First-principles data

Q: What does ωB97X-D3(BJ) give for gaseous Nb(NH2)2 (name: diamidoniobium)?
A: The Hirshfeld charge on Nb is 0.39 e, the Hirshfeld q(NH2) per ligand is -0.20 e, the unpaired spin population on niobium from Hirshfeld analysis is 2.91 and the Hirshfeld spin population ρ_s of each NH₂ ligand is 0.05.

Task: estimate the ωB97X-D3(BJ) result for gaseous NbMe⁺ (quartet, cation of: methylniobium).
Answer: Hirshfeld charge on Nb 1.00 e, Hirshfeld partial charge on the methyl (Me) ligand 0.00 e, unpaired spin population on niobium from Hirshfeld analysis 2.93 and Hirshfeld spin population on the methyl ligand 0.07

Q: What does ωB97X-D3(BJ) give for gaseous Nb(NtBu)F⁻ (quartet, anion of: (tert-butylimido)fluoroniobium) (remark: a ground state's spin is unsure)?
A: The Hirshfeld charge on Nb is 0.07 e, the Hirshfeld charge on the NtBu ligand is -0.64 e, the Hirshfeld charge on F is -0.42 e, the unpaired spin population on niobium from Hirshfeld analysis is 2.96, the Hirshfeld spin population on the NtBu ligand is 0.01 and the unpaired spin population on fluorine from Hirshfeld analysis is 0.03.

Task: estimate the ωB97X-D3(BJ) result for gaseous NbO(OH)3 (name: trihydroxooxoniobium).
Answer: Hirshfeld charge on Nb 1.01 e, q_Hirshfeld(terminal O on central Nb) -0.43 e and Hirshfeld charge on each OH ligand -0.19 e

Task: estimate the ωB97X-D3(BJ) result for gaseous NbH3 (name: niobium trihydride) (remark: a structure keeps a stray imaginary mode).
Answer: Hirshfeld charge on Nb 0.61 e, Hirshfeld charge per H atom -0.20 e, unpaired spin population on niobium from Hirshfeld analysis 1.95 and Hirshfeld spin on each H 0.01

Q: What does ωB97X-D3(BJ) give for gaseous NbOCl⁻ (quartet, anion of: chlorooxoniobium)?
A: The Hirshfeld charge on Nb is -0.01 e, the Hirshfeld charge on O is -0.55 e, the Hirshfeld charge on Cl is -0.45 e, the unpaired spin population on niobium from Hirshfeld analysis is 2.95, the unpaired spin population on oxygen from Hirshfeld analysis is -0.01 and the unpaired spin population on chlorine from Hirshfeld analysis is 0.07.

Task: estimate the ωB97X-D3(BJ) result for gaseous NbCl3 (name: niobium trichloride).
Answer: Hirshfeld charge on Nb 0.60 e, minimum Hirshfeld charge on a single Cl atom -0.21 e, max. Hirshfeld charge on one Cl atom -0.17 e, unpaired spin population on niobium from Hirshfeld analysis 1.82, minimum Hirshfeld spin population on any Cl atom 0.02 and most positive spin population of an individual chlorine atom from Hirshfeld analysis 0.08

Task: estimate the ωB97X-D3(BJ) result for gaseous Nb(NtBu)Br (name: bromo(tert-butylimido)niobium).
Answer: Hirshfeld charge on Nb 0.51 e, Hirshfeld charge on the NtBu ligand -0.24 e, Hirshfeld charge on Br -0.27 e, unpaired spin population on niobium from Hirshfeld analysis 1.98, Hirshfeld spin population on the NtBu ligand -0.04 and unpaired spin population on bromine from Hirshfeld analysis 0.06

Q: What does ωB97X-D3(BJ) give for gaseous Nb(OEt)5⁺ (doublet, cation of: pentaethoxoniobium)?
A: The Hirshfeld charge on Nb is 1.00 e, the least positive Hirshfeld charge on one ethoxo ligand is -0.08 e, the most positive Hirshfeld charge on one ethoxo ligand is 0.23 e, the unpaired spin population on niobium from Hirshfeld analysis is 0.00, the lowest Hirshfeld spin population on one ethoxo ligand is 0.00 and the highest Hirshfeld spin population on one ethoxo ligand is 0.96.